We ran r²SCAN+U on Mg6MnO8 (space group Fm-3m) and found that its ω_max is 702 cm-1, its highest LO phonon frequency at Γ is 698 cm-1, its first moment of the normalized phonon density of states is 412 cm-1, its first-moment Debye temperature is 790 K, its width of the widest forbidden frequency range between phonon bands is 0 cm-1 and its zero-point vibrational energy is 76.5 meV/atom.

When Rb2NbF6 (space group P-3m1) is calculated with DFT-r2SCAN, the ω_max is 601 cm-1, the highest LO phonon frequency at Γ is 601 cm-1, the first moment of the normalized phonon density of states is 212 cm-1, the first-moment Debye temperature is 406 K, the width of the widest forbidden frequency range between phonon bands is 48 cm-1 and the zero-point vibrational energy is 39.3 meV/atom.

When tetragonal Ta-Pd compound TaPd (space group P4/nmm) is calculated with DFT-r2SCAN, the ω_max is 211 cm-1, the first moment of the normalized phonon density of states is 138 cm-1, the first-moment Debye temperature is 265 K, the width of the widest forbidden frequency range between phonon bands is 0 cm-1, the zero-point vibrational energy is 25.6 meV/atom and the heat capacity per unit mass at constant volume and 298 K is 0.167 J g⁻¹ K⁻¹.

When orthorhombic Hg2ZnS3 (mercury zinc sulfide) (space group Cmc21) is calculated with DFT-r2SCAN, the ω_max is 315 cm-1, the highest LO phonon frequency at Γ is 315 cm-1, the first moment of the normalized phonon density of states is 167 cm-1, the first-moment Debye temperature is 320 K, the width of the widest forbidden frequency range between phonon bands is 43 cm-1 and the zero-point vibrational energy is 31.1 meV/atom.

When orthorhombic Ba6P3O (space group Cmc21) is calculated with r²SCAN+rVV10 (remark: may be too low, without LO-TO splitting), the ω_max is 324 cm-1.

We ran r²SCAN+U on CaFeO2 (space group P-421m) and found that its ω_max is 651 cm-1, its first moment of the normalized phonon density of states is 296 cm-1, its first-moment Debye temperature is 569 K, its width of the widest forbidden frequency range between phonon bands is 0 cm-1, its zero-point vibrational energy is 55.1 meV/atom and its heat capacity per unit mass at constant volume and 298 K is 0.647 J g⁻¹ K⁻¹.

We ran DFT-r2SCAN on PbFCl-type CaHCl (space group P4/nmm) and found that its ω_max is 1155 cm-1, its highest LO phonon frequency at Γ is 1155 cm-1, its first moment of the normalized phonon density of states is 427 cm-1, its first-moment Debye temperature is 820 K, its width of the widest forbidden frequency range between phonon bands is 537 cm-1 and its zero-point vibrational energy is 79.5 meV/atom.

We ran DFT-r2SCAN on tetragonal Cu2MnHfS4 (copper manganese hafnium sulfide) (space group I-42m) and found that its ω_max is 375 cm-1, its first moment of the normalized phonon density of states is 193 cm-1, its first-moment Debye temperature is 371 K, its width of the widest forbidden frequency range between phonon bands is 82 cm-1, its zero-point vibrational energy is 36.0 meV/atom and its heat capacity per unit mass at constant volume and 298 K is 0.372 J g⁻¹ K⁻¹.

We ran r²SCAN+rVV10 on orthorhombic K2SiP2 (space group Ibam) and found that its ω_max is 496 cm-1, its highest LO phonon frequency at Γ is 496 cm-1, its first moment of the normalized phonon density of states is 212 cm-1, its first-moment Debye temperature is 406 K, its width of the widest forbidden frequency range between phonon bands is 31 cm-1 and its zero-point vibrational energy is 39.4 meV/atom.

When monoclinic SrSeO3 (space group P21/c) is calculated with r²SCAN+rVV10, the ω_max is 821 cm-1, the highest LO phonon frequency at Γ is 821 cm-1, the first moment of the normalized phonon density of states is 322 cm-1, the first-moment Debye temperature is 617 K, the width of the widest forbidden frequency range between phonon bands is 212 cm-1 and the zero-point vibrational energy is 59.8 meV/atom.

We ran DFT-r2SCAN on x-Ca2SiO4 and found that its ω_max is 1021 cm-1, its highest LO phonon frequency at Γ is 1021 cm-1, its first moment of the normalized phonon density of states is 410 cm-1, its first-moment Debye temperature is 787 K, its width of the widest forbidden frequency range between phonon bands is 246 cm-1 and its zero-point vibrational energy is 76.3 meV/atom.

We ran DFT-r2SCAN on rhombohedral PdSnF6 (palladium tin fluoride) (space group R-3) and found that its ω_max is 621 cm-1, its highest LO phonon frequency at Γ is 620 cm-1, its first moment of the normalized phonon density of states is 273 cm-1, its first-moment Debye temperature is 524 K, its width of the widest forbidden frequency range between phonon bands is 122 cm-1 and its zero-point vibrational energy is 50.8 meV/atom.

When trigonal InSiO3 (space group P-31m) is calculated with DFT-r2SCAN, the ω_max is 921 cm-1, the highest LO phonon frequency at Γ is 921 cm-1, the first moment of the normalized phonon density of states is 462 cm-1, the first-moment Debye temperature is 886 K, the width of the widest forbidden frequency range between phonon bands is 6 cm-1 and the zero-point vibrational energy is 85.9 meV/atom.

We ran DFT-r2SCAN on La2SiO5 (space group C2/c) and found that its ω_max is 1000 cm-1, its highest LO phonon frequency at Γ is 1000 cm-1, its first moment of the normalized phonon density of states is 369 cm-1, its first-moment Debye temperature is 707 K, its width of the widest forbidden frequency range between phonon bands is 249 cm-1 and its zero-point vibrational energy is 68.5 meV/atom.

When Ni4TiGeO8 (space group F-43m) is calculated with r²SCAN+U, the ω_max is 787 cm-1, the first moment of the normalized phonon density of states is 377 cm-1, the first-moment Debye temperature is 723 K, the width of the widest forbidden frequency range between phonon bands is 132 cm-1, the zero-point vibrational energy is 70.1 meV/atom and the heat capacity per unit mass at constant volume and 298 K is 0.543 J g⁻¹ K⁻¹.

We ran DFT-r2SCAN on Sr5CaO6 (space group C2/m) and found that its ω_max is 488 cm-1, its highest LO phonon frequency at Γ is 488 cm-1, its first moment of the normalized phonon density of states is 232 cm-1, its first-moment Debye temperature is 445 K, its width of the widest forbidden frequency range between phonon bands is 0 cm-1 and its zero-point vibrational energy is 43.1 meV/atom.